Computed values

An O atom (bonded to 1 In, 1 Ga and 2 Zn; to 2 In, 1 Ga and 1 Zn without the defect; 3.43 Å from the defect) at an O vacancy (charge +2; the missing O was bonded to 1 In, 1 Ga and 1 Zn; nearest metals Ga at 2.0 Å, Zn at 2.1 Å, In at 2.3 Å, Ga at 2.6 Å and Ga at 3.3 Å) in InGaZnO4 in a low-density amorphous state at 5.53 g/cm³ was studied in DFT (r2SCAN) (remark: such values missed their lab check; a learned potential made the glass; includes a lasting rearrangement of the glass; the sign means little, as η is near 1), where its ¹⁷O quadrupolar coupling constant C_Q equals 2.65 MHz and its EFG tensor asymmetry equals 0.93.